formula & symmetry & system & theory & remark & principal ¹⁷O hyperfine value (smallest in size) [MHz] & principal ¹⁷O hyperfine value (middle in size) [MHz] & principal ¹⁷O hyperfine value (largest in size) [MHz] & core-polarization part of the isotropic ¹⁷O hyperfine coupling [MHz] \\
\hline
HfZrO4 (HZO) & No. 7 & oxygen-tantalum pair (O_i–Ta_Hf), polar orthorhombic phase, Hf and Zr in alternate (001) planes, charge -2, spin 1/2, about C1 symmetry, nucleus: O with 2 Zr at 2.07 to 2.17 Å, 1 Hf at 2.08 Å and 1 Ta at 2.65 Å, 2.65 Å from the atom with the most spin & HSE06 hybrid DFT & - & -3.44 & -3.52 & -4.98 & -0.07 \\
anatase TiO2 & I41/amd & Mn on Ti's site, charge -1, spin 2, about D2d symmetry, nucleus: O with 1 Mn at 1.90 Å and 2 Ti at 1.95 Å, 1.9 Å from the atom with the most spin, mean of 2 alike & HSE06 hybrid DFT & - & -0.79 & -3.65 & 4.31 & -0.59 \\
o-hafnium dioxide & No. 29 & oxygen-oxygen pair (O_i–O_i), charge +1, spin 1/2, about C1 symmetry, nucleus: O with 3 Hf at 2.06 to 2.18 Å, 3.36 Å from the atom with the most spin & HSE06 hybrid DFT & this charge is never the stable one; the electron may be partly the host's own & -0.34 & -0.39 & -10.7 & 2.67 \\
monoclinic ZrO2 & P21/c & N on O's site next to Ti on Zr's site, charge +2, spin 1/2, on the O site with 3 Zr at a mean 2.09 Å, about C1 symmetry, nucleus: O with 3 Zr at 2.05 to 2.14 Å, 2.83 Å from the atom with the most spin & HSE06 hybrid DFT & - & -2.27 & -2.31 & -10.5 & 2.03 \\
monoclinic gallia & - & zinc-calcium pair (Zn_Ga–Ca_Ga), charge -1, spin 1/2, on the Ga site with 4 O at a mean 1.84 Å and the Ga site with 6 O at a mean 2.00 Å, about C1 symmetry, nucleus: O with 3 Ga at 1.86 to 1.98 Å, 2.98 Å from the atom with the most spin & HSE06 hybrid DFT & - & 1.71 & 1.74 & -11.3 & 3.53 \\
cubic Y2O3 & Ia-3 & Zr on Y's site next to Zr on Y's site, charge -1, spin 1/2, on the Y site with 6 O at a mean 2.28 Å and the Y site with 6 O at a mean 2.28 Å, about C1 symmetry, nucleus: O with 4 Y at 2.23 to 2.31 Å, 4.07 Å from the atom with the most spin & HSE06 hybrid DFT & - & -6.28 & -6.32 & -12.4 & 1.34 \\
alpha-Al2O3 & R-3c & Hf on Al's site next to a vacancy of Al, charge +1, spin 3/2, about C1 symmetry, nucleus: O with 3 Al at 1.89 to 1.95 Å, 3.23 Å from the atom with the most spin & HSE06 hybrid DFT & the ground state is unsure & 23.4 & 24.3 & -98.8 & 34.6 \\
cassiterite (stannic oxide) & - & nitrogen-fluorine pair (N_O–F_O), charge +1, spin 1/2, about C2v symmetry, nucleus: O with 3 Sn at 2.07 Å, 2.94 Å from the atom with the most spin, mean of 4 alike & HSE06 hybrid DFT & - & 1.21 & 1.54 & -3.29 & 0.88 \\
hexagonal La2O3 & P-3m1 & Co on La's site, charge +2, spin 3, about Cs symmetry, nucleus: O with 5 La at 2.67 to 2.81 Å and 4 O at 2.96 to 2.98 Å, 3.35 Å from the atom with the most spin & HSE06 hybrid DFT & a lower, rearranged state exists & 14.6 & 14.9 & -49.1 & 18.2 \\
rutile germanium oxide & No. 136 & cadmium dopant on a germanium site, charge -1, spin 1/2, about D2h symmetry, nucleus: O with 2 Ge at 1.83 to 1.85 Å and 1 Cd at 2.07 Å, 2.07 Å from the atom with the most spin, mean of 4 alike & HSE06 hybrid DFT & - & -10.9 & -11.5 & -104 & 25.8 \\
α-quartz silicon dioxide & No. 154 & magnesium-germanium pair (Mg_Si–Ge_Si), charge -1, spin 1/2, about C1 symmetry, nucleus: O with 1 Si at 1.61 Å and 1 Ge at 1.74 Å, 2.86 Å from the atom with the most spin & HSE06 hybrid DFT & HSE06, which gave the structure, may spread the hole too far & 4.25 & 4.36 & -8.82 & 3.48 \\
rock salt magnesia & - & titanium-boron pair (Ti_Mg–B_Mg), charge -1, spin 1, about Cs symmetry, nucleus: O with 4 Mg at 1.89 to 2.09 Å and 1 Ti at 2.08 Å, 2.08 Å from the atom with the most spin & HSE06 hybrid DFT & - & 8.80 & 11.3 & 14.3 & -1.13 \\
InGaZnO4 (IGZO) & No. 10 & zinc-tin pair (Zn_Ga–Sn_Ga), Ga and Zn ordered in rows, charge +1, spin 1/2, about C1 symmetry, nucleus: O with 1 Ga at 1.94 Å and 2 Zn at 2.06 to 2.11 Å, with the most spin & HSE06 hybrid DFT & - & 66.7 & 67.0 & -294 & 104 \\